Calculated properties

r2SCAN+U predicts that IrVO5 (C2/c) has a volume of 13.1 Å^3/atom.

r²SCAN gives the (210) surface of TbPdAs (Pnma) (remark: 4f levels left out) a valence band maximum below the vacuum level of 3.86 eV.